Calculated properties

At the PBE level, CaGaGeH (P3m1) shows an E_form of -0.4 eV atom⁻¹.
According to r2SCAN+rVV10, BaCu6P2 (I4/mmm) has a maximum plasma frequency over all directions of 4.82 eV and a largest minus smallest principal plasma frequency of 0.54 eV.
According to r2SCAN+rVV10, Si(NH2)2 (Cmc21) has a cell volume per atom of 9 A^3/atom.
According to r²SCAN, Cs2ZrAs2O6 (P-3m1) has an E_form of -2.2 eV atom⁻¹.
According to r2SCAN, for the best-conducting or the mean polarisation, CaZn4Ga2Ge2 (P4/mmm) has a lowest plasmon energy for the electric field along the most conductive direction or averaged over directions of 13.99 eV.
According to r2SCAN, of the electrons alone, at long wavelengths, Ba5O4(O2) (I4mm) has a refractive index (RI) of 1.950 and an optical anisotropy Δn of 0.051.
At the r2SCAN+rVV10 level, MnGeP2 (I-42d) shows a net spin moment of 0.0 μ_B/atom.
According to HSE06, on the structure from r2SCAN, BeSiAs2 (P-4m2) has an electronic contribution to the relative permittivity at the HSE06 level of 9.48.
At the linear response in PBEsol level, CuAl2-type Ta2Ni (I4/mcm) shows an electron-phonon coupling strength of 0.60.
At the r²SCAN level, BaTl2Pb2 (I4/mmm) shows a crystal density of 8.95 g/cm^3, a signed distance to the hull of all other phases (positive above) of 80 meV atom⁻¹, an energy of cohesion of 2.68 eV atom⁻¹ and a DOS(EF) of 0.48 per eV per atom.
According to r²SCAN, CsSbO2 (Pbcm) has a cell volume per atom of 25 A^3/atom.
According to PBEsol, Sr2RhH6 (Fm-3m) has an electrical resistivity at 300 K of 14 μΩ-cm.